Relaxed structures from a DFT study of the reaction O-H* + SiHMe(OEt)2 → O-SiHMe(OEt)* + EtOH (first ligand exchange) on hydroxylated α-Al2O3(0001), with 15.3 bridging OH per nm²

They can include metastable forms, forms that only their symmetry keeps from distorting, and reference structures, such as a clean host or a free molecule. Many lattices were held, and may come from another functional. Learned potentials proposed many of the starting structures, and made any amorphous part.

A slab (49 Al, 5 C, 35 H, 86 O and 1 Si atoms), relaxed in r2SCAN+rVV10 with the first 35 atoms held:
176
Lattice="12.5758 0 0 -6.2879 10.891 0 0 0 25" pbc="T T F"
Al 0.001 0 6
Al 8.085 1.556 6
Al 3.594 3.112 6
Al -0.897 4.668 6
Al 7.187 6.224 6
Al 2.696 7.78 6
Al -1.796 9.335 6
O 11.002 0.59 6.137
O 1.299 1.069 6.137
O 3.871 1.453 6.137
O 6.511 2.146 6.137
O 9.383 2.625 6.137
O -0.621 3.009 6.137
O 2.019 3.702 6.137
O 4.892 4.181 6.137
O 7.464 4.565 6.137
O -2.472 5.258 6.137
O 0.401 5.737 6.137
O 2.972 6.121 6.137
O 5.612 6.814 6.137
O -4.091 7.293 6.137
O -1.519 7.677 6.137
O 1.121 8.369 6.137
O 3.994 8.848 6.137
O 6.565 9.233 6.137
O -3.37 9.925 6.137
O -0.498 10.404 6.137
O 2.074 10.788 6.137
Al 5.39 1.038 7.002
Al 0.899 2.594 7.002
Al 8.984 4.149 7.002
Al 4.492 5.705 7.002
Al 0.001 7.261 7.002
Al -4.49 8.817 7.002
Al 3.594 10.373 7.002
Al 2.696 0.519 7.278
Al 10.78 2.075 7.279
Al 6.289 3.631 7.278
Al 1.797 5.187 7.279
Al -2.694 6.743 7.278
Al 5.39 8.298 7.28
Al 0.899 9.854 7.278
O 4.276 0.067 8.278
O 6.788 0.56 8.277
O 9.599 0.932 8.278
O -0.215 1.622 8.279
O 2.297 2.114 8.276
O 5.108 2.487 8.276
O 7.869 3.178 8.279
O 10.381 3.671 8.276
O 0.616 4.043 8.276
O 3.377 4.734 8.279
O 5.89 5.227 8.276
O 8.7 5.599 8.278
O -1.115 6.29 8.277
O 1.398 6.783 8.276
O 4.209 7.155 8.278
O 6.971 7.846 8.28
O -3.094 8.339 8.276
O -0.283 8.711 8.276
O 2.48 9.402 8.28
O 4.991 9.894 8.277
O -4.774 10.267 8.277
Al 8.087 1.555 9.15
Al 3.595 3.111 9.148
Al -0.895 4.667 9.147
Al 7.187 6.222 9.15
Al -1.795 9.334 9.147
Al -6.287 10.889 9.149
Al 2.696 7.778 9.154
Al 5.39 1.039 9.605
Al 0.897 2.594 9.606
Al 8.981 4.151 9.606
Al 4.487 5.707 9.608
Al -0.001 7.262 9.606
Al -4.495 8.818 9.607
Al 3.591 10.37 9.608
O 8.361 0.122 10.461
O 11.187 0.477 10.464
O 1.112 0.964 10.462
O 3.871 1.678 10.458
O 6.696 2.034 10.466
O 9.196 2.52 10.461
O -0.621 3.231 10.458
O 2.202 3.586 10.465
O 4.709 4.074 10.457
O 7.464 4.79 10.462
O -2.288 5.143 10.465
O 0.211 5.629 10.456
O 2.968 6.345 10.459
O 5.797 6.7 10.466
O 8.298 7.187 10.462
O -1.522 7.901 10.457
O 1.306 8.259 10.462
O 3.805 8.742 10.467
O 6.564 9.457 10.461
O -3.186 9.814 10.462
O -0.686 10.3 10.458
Al 2.696 0.519 11.377
Al 10.78 2.072 11.376
Al 6.291 3.63 11.383
Al 1.794 5.185 11.39
Al -2.693 6.741 11.379
Al 5.389 8.296 11.387
Al 0.9 9.852 11.382
Al 12.555 0.02 11.718
Al 8.064 1.575 11.718
Al 3.575 3.133 11.711
Al -0.914 4.681 11.711
Al 7.166 6.245 11.717
Al 2.668 7.792 11.728
Al -1.819 9.357 11.712
O 6.938 0.444 12.604
H 4.832 0.595 12.639
O 9.606 1.099 12.562
O -0.422 1.543 12.624
O 2.463 1.995 12.617
O 5.115 2.661 12.567
O 7.667 3.099 12.625
O -2.039 3.549 12.605
H 8.423 3.712 12.637
O 0.618 4.224 12.583
O 3.177 4.657 12.599
O 6.049 5.109 12.612
H 3.915 5.291 12.616
O 8.71 5.772 12.568
O -1.31 6.216 12.613
O 1.538 6.665 12.592
H -0.544 6.82 12.594
O 4.216 7.319 12.563
O 6.765 7.765 12.624
O -2.943 8.223 12.601
H 7.518 8.383 12.643
O -0.279 8.887 12.554
O 2.269 9.318 12.629
O 5.144 9.777 12.607
H 3.026 9.931 12.648
O -4.766 10.439 12.564
O -2.217 10.878 12.621
H 0.329 2.163 12.652
H 7.333 0.154 13.431
H 2.914 1.662 13.399
H -1.601 3.23 13.4
H 6.466 4.815 13.428
H -2.551 7.95 13.435
H 5.541 9.488 13.433
H 9.773 1.366 13.466
H 5.272 2.947 13.468
H 0.774 4.571 13.47
H 8.855 6.06 13.47
H 1.818 6.373 13.47
H 4.373 7.561 13.477
H -0.12 9.141 13.463
H -4.609 10.717 13.467
H 2.257 3.493 14.709
H -1.243 4.961 14.699
H -0.596 7.404 14.735
H 4.187 5.023 14.959
H 8.964 4.384 15.152
O 1.548 5.333 15.242
H 0.879 8.211 15.286
H -1.379 3.445 15.621
C 2.324 4.16 15.572
C 0.017 7.623 15.616
C -1.536 4.533 15.667
C 3.762 4.539 15.841
C 9.584 4.844 15.929
H -3.161 5.926 15.921
H 4.35 3.643 16.068
H -0.573 8.215 16.321
H 1.876 3.658 16.44
Si 0.555 6.025 16.37
O -0.707 5.041 16.721
H 3.838 5.217 16.695
H 9.272 4.459 16.902
H 1.275 6.171 17.655

A slab (49 Al, 3 C, 29 H, 85 O and 1 Si atoms), relaxed in r2SCAN+rVV10 with the first 35 atoms held:
167
Lattice="12.5758 0 0 -6.2879 10.891 0 0 0 25" pbc="T T F"
Al 0.001 0 6
Al 8.085 1.556 6
Al 3.594 3.112 6
Al -0.897 4.668 6
Al 7.187 6.224 6
Al 2.696 7.78 6
Al -1.796 9.335 6
O 11.002 0.59 6.137
O 1.299 1.069 6.137
O 3.871 1.453 6.137
O 6.511 2.146 6.137
O 9.383 2.625 6.137
O -0.621 3.009 6.137
O 2.019 3.702 6.137
O 4.892 4.181 6.137
O 7.464 4.565 6.137
O -2.472 5.258 6.137
O 0.401 5.737 6.137
O 2.972 6.121 6.137
O 5.612 6.814 6.137
O -4.091 7.293 6.137
O -1.519 7.677 6.137
O 1.121 8.369 6.137
O 3.994 8.848 6.137
O 6.565 9.233 6.137
O -3.37 9.925 6.137
O -0.498 10.404 6.137
O 2.074 10.789 6.137
Al 5.391 1.038 7.002
Al 0.899 2.594 7.002
Al 8.984 4.149 7.002
Al 4.492 5.705 7.002
Al 0.001 7.261 7.002
Al -4.491 8.817 7.002
Al 3.594 10.373 7.002
Al 2.696 0.519 7.277
Al 10.78 2.075 7.278
Al 6.289 3.631 7.277
Al 1.798 5.187 7.28
Al -2.694 6.742 7.278
Al 5.39 8.298 7.279
Al 0.899 9.855 7.277
O 4.278 0.066 8.276
O 6.789 0.56 8.276
O 9.599 0.931 8.277
O -0.214 1.622 8.276
O 2.297 2.115 8.274
O 5.108 2.487 8.276
O 7.869 3.178 8.278
O 10.38 3.672 8.273
O 0.617 4.046 8.277
O 3.376 4.737 8.282
O 5.888 5.226 8.273
O 8.7 5.6 8.276
O -1.111 6.289 8.279
O 1.399 6.784 8.279
O 4.204 7.152 8.284
O 6.971 7.847 8.277
O -3.093 8.338 8.274
O -0.28 8.711 8.277
O 2.477 9.402 8.28
O 4.991 9.894 8.276
O -4.773 10.268 8.275
Al 0.002 0.001 9.148
Al 8.088 1.556 9.149
Al 3.595 3.11 9.146
Al -0.896 4.665 9.148
Al 7.185 6.222 9.147
Al -1.793 9.334 9.144
Al 2.693 7.782 9.156
Al 5.392 1.037 9.604
Al 0.897 2.596 9.606
Al 8.982 4.152 9.604
Al 4.484 5.706 9.612
Al 0 7.26 9.608
Al -4.493 8.818 9.603
Al 3.592 10.373 9.608
O -0.628 3.235 10.446
O 8.363 0.12 10.461
O 11.188 0.48 10.461
O 1.114 0.966 10.46
O 3.874 1.674 10.456
O 6.699 2.032 10.463
O 9.197 2.521 10.46
O 2.211 3.583 10.46
O 4.711 4.073 10.457
O 7.464 4.789 10.457
O -2.284 5.148 10.459
O 0.223 5.642 10.474
O 2.951 6.339 10.486
O 5.801 6.701 10.455
O 8.298 7.188 10.457
O -1.523 7.901 10.454
O 1.305 8.251 10.479
O 3.803 8.739 10.458
O 6.566 9.461 10.455
O -3.185 9.815 10.458
O -0.681 10.299 10.457
Al 2.697 0.517 11.379
Al 10.782 2.078 11.38
Al 6.296 3.63 11.379
Al 1.798 5.163 11.41
Al -2.699 6.74 11.376
Al 5.398 8.304 11.376
Al 0.903 9.851 11.382
Al 12.556 0.026 11.717
Al 8.066 1.576 11.717
Al 3.583 3.122 11.708
Al -0.915 4.692 11.713
Al 7.163 6.246 11.714
Al 2.681 7.786 11.728
Al -1.82 9.356 11.704
O 0.621 4.211 12.533
O 4.247 7.326 12.52
O 6.945 0.437 12.607
H 4.829 0.597 12.637
O 9.608 1.106 12.565
O -0.418 1.553 12.615
O 2.463 1.996 12.609
H 0.326 2.183 12.615
O 5.124 2.65 12.558
O 7.665 3.098 12.621
O -2.041 3.562 12.602
H 8.421 3.711 12.642
O 3.19 4.644 12.608
O 6.043 5.11 12.604
H 3.939 5.266 12.618
O 8.706 5.768 12.557
O -1.324 6.221 12.616
H -0.604 6.874 12.604
O 6.77 7.77 12.616
O -2.947 8.226 12.593
H 7.527 8.382 12.641
O -0.28 8.878 12.553
O 2.28 9.314 12.628
O 5.14 9.786 12.594
H 3.042 9.921 12.649
O -4.766 10.441 12.561
O -2.214 10.873 12.62
O 1.613 6.677 12.755
H 7.351 0.155 13.432
H 2.88 1.691 13.42
H -1.636 3.29 13.431
H 6.45 4.822 13.427
H -2.567 7.945 13.43
H 5.506 9.488 13.431
H 9.773 1.387 13.465
H 5.296 2.911 13.463
H 0.764 4.438 13.469
H 8.881 6.018 13.464
H 4.43 7.442 13.452
H -0.163 9.179 13.455
H -4.605 10.707 13.467
Si 1.742 6.604 14.378
H 3.148 6.756 14.848
H 0.975 2.476 14.868
H 2.954 3.999 14.937
O 1.227 5.134 14.961
H -0.366 7.718 15.046
H 1.008 8.868 15.054
C 0.695 7.845 15.279
C 2.089 4.176 15.588
C 1.314 2.898 15.818
H 1.947 2.159 16.32
H 0.441 3.084 16.448
H 0.817 7.687 16.355
H 2.446 4.589 16.54

A slab (49 Al, 3 C, 29 H, 85 O and 1 Si atoms), relaxed in r2SCAN+rVV10 with the first 35 atoms held:
167
Lattice="12.5758 0 0 -6.2879 10.891 0 0 0 25" pbc="T T F"
Al 0.001 0 6
Al 8.085 1.556 6
Al 3.594 3.112 6
Al -0.897 4.668 6
Al 7.187 6.224 6
Al 2.696 7.78 6
Al -1.796 9.335 6
O 11.002 0.59 6.137
O 1.299 1.069 6.137
O 3.871 1.453 6.137
O 6.511 2.146 6.137
O 9.383 2.625 6.137
O -0.621 3.009 6.137
O 2.019 3.702 6.137
O 4.892 4.181 6.137
O 7.464 4.565 6.137
O -2.472 5.258 6.137
O 0.401 5.737 6.137
O 2.972 6.121 6.137
O 5.612 6.814 6.137
O -4.091 7.293 6.137
O -1.519 7.677 6.137
O 1.121 8.369 6.137
O 3.994 8.848 6.137
O 6.565 9.233 6.137
O -3.37 9.925 6.137
O -0.498 10.404 6.137
O 2.074 10.789 6.137
Al 5.391 1.038 7.002
Al 0.899 2.594 7.002
Al 8.984 4.149 7.002
Al 4.492 5.705 7.002
Al 0.001 7.261 7.002
Al -4.491 8.817 7.002
Al 3.594 10.373 7.002
Al 2.696 0.519 7.278
Al 10.78 2.075 7.278
Al 6.289 3.63 7.278
Al 1.798 5.187 7.279
Al -2.694 6.742 7.278
Al 5.39 8.299 7.279
Al 0.899 9.855 7.277
O 4.276 0.066 8.277
O 6.789 0.559 8.276
O 9.599 0.933 8.278
O -0.214 1.624 8.278
O 2.297 2.116 8.275
O 5.108 2.488 8.277
O 7.87 3.178 8.279
O 10.381 3.671 8.275
O 0.617 4.046 8.279
O 3.377 4.737 8.283
O 5.888 5.225 8.273
O 8.7 5.599 8.276
O -1.11 6.287 8.279
O 1.4 6.782 8.278
O 4.204 7.152 8.283
O 6.97 7.847 8.276
O -3.094 8.339 8.273
O -0.28 8.71 8.276
O 2.479 9.404 8.276
O 4.992 9.895 8.275
O -4.773 10.268 8.275
Al 0.003 0.001 9.147
Al 3.596 3.11 9.149
Al -0.896 4.665 9.147
Al 7.185 6.221 9.146
Al -1.794 9.333 9.148
Al 8.086 1.555 9.153
Al 2.692 7.784 9.15
Al 5.39 1.035 9.607
Al 0.899 2.596 9.607
Al 8.981 4.148 9.605
Al 4.485 5.706 9.61
Al 0.002 7.264 9.608
Al -4.49 8.82 9.602
Al 3.591 10.376 9.606
O -1.53 7.895 10.444
O 8.362 0.121 10.462
O 11.189 0.48 10.462
O 1.113 0.966 10.461
O 3.872 1.676 10.459
O 6.698 2.032 10.464
O 9.198 2.521 10.464
O -0.623 3.237 10.453
O 2.209 3.588 10.463
O 4.708 4.076 10.462
O 7.464 4.788 10.459
O -2.285 5.145 10.46
O 0.224 5.642 10.479
O 2.956 6.341 10.486
O 5.804 6.699 10.452
O 8.295 7.187 10.455
O 1.317 8.254 10.463
O 3.81 8.743 10.452
O 6.568 9.461 10.453
O -3.185 9.813 10.462
O -0.686 10.295 10.456
Al 2.699 0.516 11.381
Al 10.782 2.077 11.381
Al 6.293 3.627 11.382
Al 1.805 5.172 11.404
Al -2.703 6.742 11.366
Al 5.402 8.302 11.366
Al 0.899 9.852 11.387
Al 12.555 0.023 11.716
Al 8.065 1.571 11.725
Al 3.579 3.126 11.714
Al -0.918 4.691 11.711
Al 7.163 6.243 11.712
Al 2.692 7.798 11.717
Al -1.814 9.356 11.715
O 0.627 4.219 12.542
H -0.608 6.889 12.54
O 4.253 7.319 12.51
O -0.269 8.884 12.513
O 6.934 0.441 12.594
H 4.832 0.585 12.648
O 9.611 1.104 12.563
O -0.419 1.548 12.619
O 2.45 1.999 12.604
H 0.342 2.156 12.631
O 5.118 2.656 12.563
O 7.665 3.098 12.624
O -2.035 3.563 12.609
H 8.423 3.71 12.642
O 3.173 4.644 12.622
O 6.048 5.109 12.612
H 3.918 5.271 12.638
O 8.708 5.769 12.558
O -1.317 6.226 12.608
O 6.772 7.768 12.615
O -2.945 8.221 12.595
H 7.529 8.381 12.636
O 2.281 9.313 12.625
O 5.145 9.779 12.598
O -4.767 10.437 12.561
O -2.222 10.875 12.623
O 1.609 6.703 12.738
H 3.031 9.934 12.657
H 7.252 0.127 13.445
H 2.851 1.709 13.428
H -1.626 3.265 13.427
H 6.473 4.808 13.42
H 4.462 7.489 13.427
H -2.562 7.936 13.429
H -0.015 8.802 13.443
H 5.537 9.479 13.423
H 9.771 1.361 13.472
H 5.281 2.923 13.468
H 0.804 4.404 13.468
H 8.864 6.047 13.461
H -4.602 10.699 13.467
Si 1.537 6.702 14.358
H 0.971 5.412 14.854
O 0.475 7.865 14.9
H -1.744 9.352 14.947
H 3.899 6.298 15.025
H -1.322 6.853 15.091
H 3.473 8.038 15.116
C 3.116 7.016 15.282
C -0.709 7.577 15.648
C -1.46 8.868 15.887
H 2.908 6.918 16.352
H -2.37 8.673 16.462
H -0.841 9.57 16.451
H -0.434 7.113 16.604

A slab (49 Al, 3 C, 29 H, 85 O and 1 Si atoms), relaxed in r2SCAN+rVV10 with the first 35 atoms held:
167
Lattice="12.5758 0 0 -6.2879 10.891 0 0 0 25" pbc="T T F"
Al 0.001 0 6
Al 8.085 1.556 6
Al 3.594 3.112 6
Al -0.897 4.668 6
Al 7.187 6.224 6
Al 2.696 7.78 6
Al -1.796 9.335 6
O 11.002 0.59 6.137
O 1.299 1.069 6.137
O 3.871 1.453 6.137
O 6.511 2.146 6.137
O 9.383 2.625 6.137
O -0.621 3.009 6.137
O 2.019 3.702 6.137
O 4.892 4.181 6.137
O 7.464 4.565 6.137
O -2.472 5.258 6.137
O 0.401 5.737 6.137
O 2.972 6.121 6.137
O 5.612 6.814 6.137
O -4.091 7.293 6.137
O -1.519 7.677 6.137
O 1.121 8.369 6.137
O 3.994 8.848 6.137
O 6.565 9.233 6.137
O -3.37 9.925 6.137
O -0.498 10.404 6.137
O 2.074 10.789 6.137
Al 5.391 1.038 7.002
Al 0.899 2.594 7.002
Al 8.984 4.149 7.002
Al 4.492 5.705 7.002
Al 0.001 7.261 7.002
Al -4.491 8.817 7.002
Al 3.594 10.373 7.002
Al 2.696 0.519 7.278
Al 10.78 2.075 7.278
Al 6.289 3.631 7.278
Al 1.797 5.187 7.279
Al -2.694 6.742 7.278
Al 5.39 8.299 7.279
Al 0.899 9.855 7.278
O 4.277 0.066 8.277
O 6.789 0.559 8.277
O 9.599 0.932 8.278
O -0.215 1.624 8.278
O 2.297 2.116 8.275
O 5.108 2.488 8.277
O 7.87 3.178 8.279
O 10.381 3.67 8.274
O 0.617 4.046 8.278
O 3.377 4.737 8.283
O 5.888 5.225 8.274
O 8.7 5.599 8.276
O -1.11 6.287 8.277
O 1.4 6.782 8.278
O 4.204 7.153 8.284
O 6.97 7.846 8.276
O -3.095 8.339 8.272
O -0.28 8.71 8.276
O 2.479 9.404 8.277
O 4.992 9.895 8.275
O -4.773 10.268 8.275
Al 0.003 0.001 9.148
Al 3.596 3.11 9.149
Al -0.897 4.665 9.146
Al 7.185 6.221 9.146
Al -1.794 9.332 9.149
Al 8.086 1.554 9.152
Al 2.691 7.784 9.15
Al 5.39 1.034 9.607
Al 0.899 2.596 9.606
Al 8.981 4.148 9.604
Al 4.485 5.706 9.611
Al 0.001 7.265 9.608
Al -4.491 8.819 9.602
Al 3.591 10.376 9.606
O -1.534 7.894 10.44
O 8.363 0.12 10.463
O 11.189 0.479 10.464
O 1.113 0.965 10.461
O 3.872 1.677 10.458
O 6.698 2.032 10.464
O 9.198 2.52 10.464
O -0.623 3.236 10.453
O 2.208 3.588 10.462
O 4.708 4.076 10.462
O 7.464 4.788 10.459
O -2.285 5.143 10.457
O 0.224 5.643 10.479
O 2.956 6.341 10.487
O 5.803 6.699 10.453
O 8.295 7.188 10.457
O 1.317 8.255 10.465
O 3.81 8.743 10.454
O 6.567 9.46 10.453
O -3.186 9.812 10.461
O -0.686 10.295 10.458
Al 2.698 0.517 11.38
Al 10.784 2.076 11.382
Al 6.293 3.627 11.382
Al 1.803 5.172 11.405
Al -2.701 6.741 11.369
Al 5.403 8.302 11.365
Al 0.898 9.852 11.39
Al 12.557 0.023 11.717
Al 8.067 1.573 11.722
Al 3.577 3.126 11.714
Al -0.919 4.689 11.71
Al 7.164 6.242 11.714
Al 2.693 7.799 11.717
Al -1.818 9.354 11.717
O 0.625 4.22 12.543
H -0.605 6.873 12.54
O 4.253 7.32 12.512
O -0.273 8.892 12.508
O 6.935 0.447 12.593
H 4.829 0.593 12.636
O 9.611 1.103 12.566
O -0.418 1.547 12.62
O 2.448 1.999 12.602
H 0.341 2.157 12.634
O 5.117 2.656 12.563
O 7.666 3.099 12.624
O -2.037 3.56 12.606
H 8.421 3.713 12.641
O 3.174 4.645 12.621
O 6.047 5.109 12.613
H 3.92 5.27 12.632
O 8.708 5.767 12.558
O -1.321 6.219 12.605
O 6.771 7.768 12.616
O -2.938 8.219 12.604
H 7.531 8.378 12.639
O 2.286 9.315 12.632
O 5.147 9.778 12.6
O -4.766 10.435 12.559
O -2.222 10.879 12.619
O 1.61 6.705 12.74
H 3.039 9.935 12.651
H 7.261 0.137 13.441
H 2.847 1.709 13.427
H -1.631 3.274 13.429
H 6.475 4.808 13.42
H 4.472 7.481 13.427
H -2.539 7.939 13.434
H -0.045 8.693 13.427
H 5.547 9.475 13.42
H 9.772 1.375 13.47
H 5.279 2.926 13.467
H 0.788 4.427 13.468
H 8.879 6.039 13.46
H -4.591 10.686 13.467
Si 1.557 6.708 14.362
H 0.923 5.446 14.829
O 0.524 7.902 14.893
H -0.694 10.277 14.914
H 3.88 6.139 14.981
H 3.6 7.891 15.192
H 1.711 9.571 15.19
C 3.157 6.895 15.296
C 0.898 9.029 15.692
C -0.311 9.919 15.876
H 2.958 6.74 16.363
H -1.115 9.373 16.375
H -0.049 10.787 16.488
H 1.272 8.682 16.663

A slab (49 Al, 3 C, 29 H, 85 O and 1 Si atoms), relaxed in r2SCAN+rVV10 with the first 35 atoms held:
167
Lattice="12.5758 0 0 -6.2879 10.891 0 0 0 25" pbc="T T F"
Al 0.001 0 6
Al 8.085 1.556 6
Al 3.594 3.112 6
Al -0.897 4.668 6
Al 7.187 6.224 6
Al 2.696 7.78 6
Al -1.796 9.335 6
O 11.002 0.59 6.137
O 1.299 1.069 6.137
O 3.871 1.453 6.137
O 6.511 2.146 6.137
O 9.383 2.625 6.137
O -0.621 3.009 6.137
O 2.019 3.702 6.137
O 4.892 4.181 6.137
O 7.464 4.565 6.137
O -2.472 5.258 6.137
O 0.401 5.737 6.137
O 2.972 6.121 6.137
O 5.612 6.814 6.137
O -4.091 7.293 6.137
O -1.519 7.677 6.137
O 1.121 8.369 6.137
O 3.994 8.848 6.137
O 6.565 9.233 6.137
O -3.37 9.925 6.137
O -0.498 10.404 6.137
O 2.074 10.788 6.137
Al 5.39 1.038 7.002
Al 0.899 2.594 7.002
Al 8.984 4.149 7.002
Al 4.492 5.705 7.002
Al 0.001 7.261 7.002
Al -4.49 8.817 7.002
Al 3.594 10.373 7.002
Al 2.696 0.519 7.277
Al 10.78 2.075 7.279
Al 6.289 3.63 7.277
Al 1.798 5.188 7.28
Al -2.693 6.742 7.278
Al 5.389 8.3 7.28
Al 0.9 9.854 7.278
O 4.279 0.064 8.277
O 6.789 0.56 8.276
O 9.599 0.934 8.277
O -0.213 1.623 8.277
O 2.297 2.114 8.273
O 5.107 2.488 8.277
O 7.867 3.18 8.281
O 10.379 3.672 8.274
O 0.617 4.045 8.277
O 3.377 4.736 8.282
O 5.887 5.226 8.276
O 8.697 5.599 8.277
O -1.11 6.288 8.278
O 1.403 6.782 8.281
O 4.204 7.152 8.286
O 6.97 7.847 8.276
O -3.092 8.338 8.273
O -0.277 8.709 8.277
O 2.478 9.404 8.279
O 4.991 9.896 8.276
O -4.772 10.268 8.275
Al 3.592 3.109 9.143
Al -0.896 4.665 9.148
Al 7.183 6.225 9.142
Al -1.789 9.329 9.145
Al 0.002 0.001 9.152
Al 8.088 1.555 9.152
Al 2.693 7.786 9.161
Al 5.393 1.031 9.604
Al 0.894 2.594 9.607
Al 8.98 4.152 9.605
Al 4.483 5.708 9.61
Al 0.008 7.257 9.61
Al -4.491 8.821 9.601
Al 3.593 10.378 9.61
O -0.629 3.235 10.447
O 8.304 7.186 10.448
O 6.571 9.469 10.449
O 8.363 0.126 10.462
O 11.189 0.487 10.461
O 1.117 0.966 10.462
O 3.871 1.665 10.455
O 6.695 2.033 10.461
O 9.19 2.526 10.465
O 2.207 3.578 10.462
O 4.703 4.073 10.463
O 7.456 4.795 10.466
O -2.286 5.147 10.456
O 0.225 5.638 10.474
O 2.963 6.326 10.497
O 5.798 6.707 10.461
O -1.518 7.897 10.451
O 1.317 8.243 10.475
O 3.804 8.743 10.455
O -3.18 9.808 10.458
O -0.676 10.293 10.458
Al 2.698 0.5 11.381
Al 10.778 2.081 11.386
Al 6.285 3.631 11.366
Al 1.8 5.162 11.421
Al -2.693 6.737 11.372
Al 5.402 8.335 11.378
Al 0.916 9.844 11.381
Al -0.014 0.039 11.727
Al 8.058 1.584 11.723
Al 3.566 3.085 11.702
Al -0.912 4.689 11.71
Al 7.178 6.266 11.7
Al 2.712 7.771 11.738
Al -1.81 9.348 11.707
O 5.124 2.661 12.546
O 0.62 4.213 12.543
O -0.267 8.866 12.543
O 6.942 0.438 12.607
H 4.843 0.577 12.633
O 9.598 1.12 12.568
O -0.419 1.564 12.618
O 2.452 1.97 12.608
H 0.319 2.201 12.625
O 7.64 3.123 12.617
O -2.047 3.57 12.598
H 8.401 3.732 12.641
O 3.175 4.589 12.63
H 3.999 5.092 12.625
O 5.992 5.169 12.613
O 8.697 5.765 12.559
O -1.325 6.216 12.608
H -0.619 6.885 12.597
O 4.273 7.452 12.591
O 6.79 7.787 12.595
O -2.937 8.218 12.595
H 7.542 8.403 12.629
O 2.28 9.307 12.618
O 5.131 9.817 12.575
O -4.762 10.428 12.556
O -2.208 10.865 12.619
O 1.646 6.663 12.745
H 3.048 9.907 12.653
H 4.692 6.639 12.885
H 7.336 0.145 13.434
H 2.853 1.675 13.431
H -1.658 3.305 13.437
H 6.39 4.869 13.437
H -2.553 7.938 13.43
H 5.394 9.441 13.419
H 9.777 1.368 13.475
H 5.321 2.835 13.466
H 0.734 4.475 13.475
H 8.87 6.037 13.461
H -0.115 9.074 13.466
H -4.599 10.664 13.469
Si 1.555 6.718 14.374
H 0.42 7.594 14.762
H 0.878 2.569 14.944
H 2.839 4.108 14.961
O 1.1 5.231 14.971
H 3.365 8.267 14.963
H 3.92 6.605 15.166
C 3.065 7.272 15.296
C 1.979 4.299 15.614
C 1.218 3.019 15.881
H 1.861 2.299 16.396
H 2.82 7.313 16.364
H 0.346 3.213 16.51
H 2.34 4.738 16.552
